DFT results

When a (11$\bar{2}$0)-oriented surface of Sn$_{2}$Zn$_{2}$CaSr (No. 156) (4.7 Å film) is calculated with DFT-HSE06, the electron affinity χ is 2.71 eV.
When a (11$\bar{2}$0)-oriented surface of GaZnAsS (No. 160) (13.7 Å film) is calculated with DFT-PBEsol, the electron affinity χ is 3.85 eV.